AgInSe2 in P3m1 was studied in OFR2 (remark: doubtful), where its mean Fermi velocity equals 2.576 10⁵ m/s.

Within mBEEF, Sc2InS in R3m (remark: doubtful) is found to have a mean Fermi velocity of 3.614 10⁵ m/s.

Ca2AuIn in P4/mmm was studied in OFR2 (remark: doubtful), where its mean Fermi velocity equals 5.255 10⁵ m/s.

Within MS-PBEl, MoRu in P2_1/m (remark: doubtful) is found to have a mean Fermi velocity of 4.427 10⁵ m/s.

ZrInAl2 in P4/mmm was studied in GGA-PBEsol (remark: doubtful), where its mean Fermi velocity equals 6.155 10⁵ m/s.

Within GGA-PBEsol, Cu2NiPt in P4/mmm (on the lattice of Cu2NiCo) is found to have a mean Fermi velocity of 2.762 10⁵ m/s and a largest spin moment on one atom of 0.000 μB.

Within GGA-PBEsol, Y2RuTe in R-3m (remark: doubtful) is found to have a mean Fermi velocity of 2.356 10⁵ m/s.

Hf2RuRh in Fm-3m was studied in GGA-PBEsol (remark: doubtful), where its mean Fermi velocity equals 4.266 10⁵ m/s.

Within vdW-DF3-opt1, Mg2ZnIn in Cmmm is found to have a mean Fermi velocity of 10.89 10⁵ m/s.

LaAlSn in P-6m2 was studied in AM05+SOC (remark: doubtful), where its mean Fermi velocity equals 3.898 10⁵ m/s.

RuAg3 in P-6m2 was studied in BEEF-vdW (remark: doubtful), where its mean Fermi velocity equals 5.555 10⁵ m/s and its largest spin moment on one atom equals 1.217 μB.

Within r2SCAN+SOC, TaNbPd2 in P4/mmm (remark: doubtful) is found to have a mean Fermi velocity of 4.772 10⁵ m/s.